Simulation summary

Crystal	Symmetry	System	Functional	Shortest distance between the two Au atoms [Å]
SrNi$_{10}$Au$_{2}$B$_{6}$	P1, #1	far pair	r2SCAN meta-GGA	4.147
Y$_{7}$AuO$_{12}$	P1, #1	close pair	HSE06 hybrid DFT	3.872
AuSi$_{7}$C$_{8}$	P1, #1	middle pair	r2SCAN meta-GGA	4.532